Calculated properties

* La₅PdSe₄ in I4/mmm, no. 139: r2SCAN meta-GGA volume per atom 28.5 Å³/atom